Simulation summary

r²SCAN run on a-InGaZnO (In:Ga:Zn = 5:1:3), Zn atom (bonded to 6 O; 2.58 Å from the defect) at interstitial H (charge +1; as a hydroxyl; nearest metals In at 2.6 Å, Zn at 2.6 Å, In at 2.6 Å, In at 2.6 Å and In at 2.7 Å) (remark: not checked against measurements; a learned potential made the glass; without the cell's charged background, about 0.2 eV higher per unit of positive charge; with the core hole its sign may differ) finished: initial-state Zn 1s binding-energy shift (relative to its element's mean in the defect-free film) = -0.20 eV, initial-state Zn 1s binding-energy shift (relative to the same atom without the defect) = 0.22 eV
transition-state theory on ωB97M-V//r2SCAN+rVV10 run on amorphous Al2O3 surface with an OH density of 7.2 nm⁻², SiHCl3 adsorbed, cell footprint 1.11 nm², gas pressure set to 10 Pa (remark: not checked against measurements; includes a surface proton's move; one patch of a glass that a learned potential made; the slab has a lower form) finished: log10 of the equilibrium fractional coverage by the intact molecule, ignoring reactions (250 °C) = -4.3
ωB97X-D3(BJ) run on the transition state of the gas-phase oxidative addition Pt(CH3)2 + CH3OH → PtH(CH3O)(CH3)2, singlet path finished: magnitude of the imaginary frequency = 919 cm-1, total Hirshfeld charge on the first reactant's atoms = 0.21 e
transition-state theory on ωB97M-V//r2SCAN+rVV10 run on amorphous SiO2 surface with an OH density of 4.1 nm⁻², pentakis(dimethylamido)tantalum adsorbed on a full inhibitor layer of (dimethylamino)trimethylsilane (bound by SiMe3(NMe2) + H* → SiC3H9* + C2H7N; 2.8 per nm²), less one molecule per cell,, cell footprint 1.45 nm², gas pressure set to 10 Pa (remark: not checked against measurements; one patch of a glass that a learned potential made; the slab has a lower form; with estimated vibrations) finished: log10 of the equilibrium fractional coverage by the intact molecule, ignoring reactions (250 °C) = -8.8
r²SCAN run on 4H-silicon carbide (P63mc, hexagonal), He diffusing interstitially, path: the lowest for long-range travel within one plane, charge 0 (remark: a rival form or path lies close; not checked against measurements) finished: lowest principal value of the saddle's elastic dipole less the ground state's orientation average (positive if it expands the crystal) = -5.0 eV, middle principal value of the saddle's elastic dipole less the ground state's orientation average (positive if it expands the crystal) = 5.6 eV, highest principal value of the saddle's elastic dipole less the ground state's orientation average (positive if it expands the crystal) = 8.7 eV
HISS run on a regular O atom near the interface of amorphous Al2O3 on amorphous InGa3Zn2O8, 1.9 Å into the amorphous Al2O3 from interface 2, total charge +1, reaction: O-H → H on another O, sought towards the channel's middle (remark: one path at one site in one model; not checked against measurements) finished: forward barrier = 0.64 eV, reverse barrier = 0.26 eV, reaction energy (final less initial state) = 0.38 eV
a mean-field microkinetic model on optB88-vdW//rev-vdW-DF2 (worse than guessing on published processes) run on thermal ALD of Ir on Ir(111) from IrCl3, then Zn(C2H5)2, doses: 10 Pa for 2 s then 100 Pa for 10 s, with 5 s purges (remark: this model missed its lab check) finished: lowest temperature of the ALD window (scanned from 50 to 400 °C) = 250 °C, highest temperature of the ALD window (scanned from 50 to 400 °C) = 250 °C
r²SCAN run on a-InGaZnO (In:Ga:Zn = 3:1:2), O atom (bonded to 1 In, 1 Ga and 2 Zn; 3.29 Å from the defect) at an O vacancy holding one H (charge -1; as H on metal; the missing O was bonded to 2 In and 2 Zn; nearest metals In at 1.3 Å, In at 1.7 Å, In at 2.8 Å, Zn at 3.8 Å and Ga at 3.8 Å) (remark: such values missed their lab check; a learned potential made the glass; metals trap two of the electrons, and in HSE06 such forms are almost never as stable as charge +1) finished: quadrupole coupling C_Q of ¹⁷O = 2.76 MHz, field-gradient asymmetry η = 0.76
ωB97M-V/SMD//B3LYP-D4 with no outer waters run on aqueous [CoF(OH)(H2O)4], octahedral, quartet finished: intrinsic atomic orbital charge on Co = 1.41 e, intrinsic atomic orbital charge on the F ligand = -0.85 e, mean intrinsic atomic orbital charge per water ligand = 0.06 e, intrinsic atomic orbital charge on the hydroxide ligand = -0.80 e, intrinsic atomic orbital charge on the most positive H = 0.425 e, spin population on Co = 2.78
r2SCAN+rVV10 run on single Ag atom on free-standing monolayer 1H-MoSe2 with a V_MoSe6 vacancy complex (one Mo and its six Se neighbours missing), relaxed adsorbed position, 74 atoms per periodic cell of the sheet finished: highest filled level relative to the vacuum (on the atom's side) = -5.42 eV, lowest empty level relative to the vacuum (on the atom's side) = -5.13 eV
RPBE//rev-vdW-DF2 run on surface reaction Ti(NH2)Br2(ads) → Ti(HBr)(NH)Br(ads) on TiN(100) with N/Ti termination (remark: probably too high; only an estimate, as no saddle converged) finished: activation barrier from the adsorbed reactant = 2.62 eV
one-shot HSE06 on r2SCAN+rVV10 orbitals and geometries run on a free-standing (110) film of 6 cation layers cut from tetragonal (P42/nmc) ZrO2, indexed on a 3.6 × 3.6 × 5.2 Å cell, with 2 NH3 taken up on each face per 26 Å² cell (remark: this method missed its lab check; it may have no barrier to the lower form; sensitive to the arrangement of H; only metastable; the k-mesh can miss a band edge) finished: ionisation energy (from the bulk band edge, mean of both faces) = 6.20 eV
r²SCAN run on copper (Fm-3m, cubic), C–C interstitial–interstitial complex, supercell of 108 sites, pair distance 3.79 Å, 1 shared host neighbour, each C with 6 neighbouring Cu (remark: not checked against measurements) finished: binding energy (positive if they attract) = 0.137 eV
r2SCAN+rVV10 run on unsupported (100) nanosheet comprising 8 cationic layers of t-HfO2 (P42/nmc), indices defined for lattice constants 3.6, 3.6, 5.2 Å, nothing adsorbed (remark: not checked against measurements; the film left that phase as it relaxed, and what it became depends on the search) finished: mean bond length of O bound to 3 cations (at the surface) = 2.14 Å, mean Bader charge of O bound to 3 cations (at the surface) = -1.31 e
PBE0-D3(BJ) run on gaseous YCl3(AsH3) finished: Y-Cl distance (centre to ligand) = 2.449 Å, Y-As distance (centre to ligand) = 2.989 Å, intrinsic atomic orbital charge on the central Y = 1.14 e, Bader charge on the central Y = 2.10 e
transition-state theory on rev-vdW-DF2//r2SCAN+rVV10 run on a-Si3N4 surface bearing 4.3 NH2 groups and 4.3 NH groups per nm², reaction [C5H7O2]* + Mo(PhEt)2 → [C5H7O2]Mo(PhEt)* + PhEt (Mo(PhEt)2 = bis(ethylbenzene)molybdenum) at a full inhibitor layer of acetylacetone (enol) (bound by Hacac + NH2* → C5H7O2* + NH3; 3.4 per nm²), less one molecule per cell,, cell footprint 1.16 nm², gas pressure set to 10 Pa (remark: not checked against measurements; crowded by its periodic images; from a constrained structure, not a true saddle; its edge-sharing tetrahedra may be unusually reactive; one patch of a glass that a learned potential made; the slab has a lower form; the top may be a constrained point on the way into the layer; with estimated vibrations) finished: log10 of the net rate per site in s⁻¹, ignoring competing reactions (150 °C) = -10.3, log10 of the net rate per site in s⁻¹, ignoring competing reactions (250 °C) = -8.9, log10 of the net rate per site in s⁻¹, ignoring competing reactions (350 °C) = -7.9
CCSD(T)//ωB97X-D3(BJ) run on gas-phase DEA reaction TaOI + e⁻ → TaO + I⁻ (remark: not checked against measurements; a ground state's spin is unsure) finished: thermochemical threshold energy at 0 K = -0.22 eV
transition-state theory on r2SCAN+rVV10 (no better than guessing on published processes) run on bare TiN(100) vs. a-Al2O3, σ(OH) = 7.2 nm⁻², initial uptake of dicarbonyl(methylcyclopentadienyl)(nitrosyl)molybdenum with no inhibitor, precursor partial pressure 10 Pa (remark: this method missed its lab check on sticking probabilities; first steps on ideal surfaces, not a film's selectivity; one patch of a glass that a learned potential made; the slab has a lower form; this approach missed its lab check on selectivity; uptake on TiN(100) may be too high) finished: log10 of the uptake rate on TiN(100) over that on Al2O3 (150 °C) = 8.9, log10 of the uptake rate on TiN(100) over that on Al2O3 (250 °C) = 8.4, log10 of the uptake rate on TiN(100) over that on Al2O3 (350 °C) = 8.0
r2SCAN+rVV10 on rescaled rev-vdW-DF2 geometries run on Mo in place of one Ru atom 2.3 Å below the Ru(10-11) surface (remark: the same calculation in rev-vdW-DF2 missed its lab check on pure metals) finished: substitution energy (Mo taken from solid Mo, Ru returned to solid Ru) = -0.52 eV, segregation energy (from the like site 4.4 Å deep, negative if this site is favored) = -0.26 eV
r2SCAN+rVV10 run on amorphous silicon nitride with 20 at.% incorporated H (SiN:H, simulated as Si44N62H26), reaction Si-H + H2S → Si-SH + H2 of one molecule with one Si-H bond, local environment of one 1.48 Å bond selected for an energetically low transition state: target Si linked to 1 H and 3 N, outgoing H to 1 Si (remark: barely checked against measurements; the glass is a bond-switching model; other bonds change too; probably about 0.2 eV too low, to judge by coupled cluster on molecules) finished: transition-state energy (relative to the free gas and the empty glass) = 1.05 eV, activation barrier (from the molecule's lowest state beside the bond) = 1.85 eV
DD-r2SCAN run on MgO (Fm-3m), F on O's site next to N on O's site, in its lowest form at each charge (remark: not checked against measurements) finished: relaxation volume (charge 0) = 5.1 Å³, slope of the formation energy with tensile biaxial strain in the (001) plane (charge 0, minimum over orientations) = -84 meV/%, slope of the formation energy with tensile biaxial strain in the (001) plane (charge 0, maximum over orientations) = -75 meV/%, slope of the formation energy with tensile strain under uniaxial stress along [110] (charge 0, minimum over orientations) = -39 meV/%, slope of the formation energy with tensile strain under uniaxial stress along [110] (charge 0, maximum over orientations) = -34 meV/%
r2SCAN+rVV10 run on H-terminated Si(001)-(2×1) under −1.5% in-plane strain, reaction H* + H* → H2(g) (recombinative desorption) with one atom from each of two neighbouring top atoms that aren't dimerised (SiH-H and SiH-H), surface cell area 2.29 nm² finished: zero-point correction to the activation barrier = -0.10 eV, zero-point correction to the reaction energy (to the separated products) = -0.15 eV
HSE06 on r2SCAN+rVV10 geometries run on polar orthorhombic ZrO2 (space group 29) with cation-site Sr at 3.12% and compensating O vacancies on 1.56% of the O sublattice, (001) epitaxial film, biaxial strain of -1%, alloy modelled by one Zr31SrO63 SQS, spatially uniform switching where the spacer layers turn polar and the polar layers turn into spacers finished: theoretical band gap (at the transition state) = 5.3 eV
r²SCAN run on amorphous In-Ga-Zn oxide (In:Ga:Zn = 1:1:4), Zn atom (with a share of the trapped electrons; neighbours O at 1.94 and 2.06 Å; nearest metal Zn at 2.50 Å; 1.07 Å from the defect) at an O vacancy holding one H (charge -1; as H on metal; the missing O was bonded to 4 Zn; nearest metals Zn at 1.1 Å, Zn at 1.6 Å, Zn at 2.2 Å, Zn at 3.2 Å and Zn at 3.3 Å) (remark: not checked against measurements; a learned potential made the glass; metals trap two of the electrons, and in HSE06 such forms are almost never as stable as charge +1; includes a lasting rearrangement of the glass; without the cell's charged background, about 0.2 eV higher per unit of positive charge; with the core hole its sign may differ) finished: initial-state Zn 1s binding-energy shift (relative to its element's mean in the defect-free film) = 1.02 eV, initial-state Zn 1s binding-energy shift (relative to the same atom without the defect) = 1.08 eV